With PBEsol, we obtain for GaScLi2Se4 (space group #82) a minimum optical phonon frequency ω_min at the Γ point (imaginary modes negative) of 60.56 cm-1, an average high-frequency dielectric constant of 5.652, a n∞ (orientational average) of 2.377 and an optical birefringence (extraordinary minus ordinary) of 0.078.
With PET-MAD-S 1.6+D3(BJ) (machine-learned potential), we obtain for NiCaF6 (space group #148) (under uniaxial strain of +4.5% in the [1-100] direction) a V/N of 13 Å^3/atom.
Calculations on orthorhombic tridymite (SiO2) (space group #20) (-2% (100) biaxial strain) with non-SCC DFTB (tight binding) yield a strain energy of 3.329 meV/atom and a mean in-plane stress σ∥ (positive = tensile) of -1.983 GPa.
With PBEsol, we obtain for Ni2Nb (space group #63) a polycrystalline longitudinal sound velocity of 5.773 km s⁻¹, a transverse sound velocity vt of the polycrystalline aggregate of 2.669 km s⁻¹ and a Debye temperature (elastic) of 382.8 K.
Calculations on LuFrO2 (space group #194) with TASK yield an effective mass of electrons of 0.39 mₑ.
With r2SCANh, we obtain for SnSi2 (space group #141) (-0.75% (001) biaxial strain) a calculated band gap of 0.7 eV.
With BEEF-vdW, we obtain for AuCsS (space group #63) a calculated band gap of 2.0 eV.
With r2SCAN, we obtain for AuSr2O2Br (space group #166) (keeping the Ba2AuO2Br lattice) a mean distance to the closest neighbouring atom of 2.448 Å and a mean bond length between the Sr site and its 3 nearest neighbours of 2.560 Å.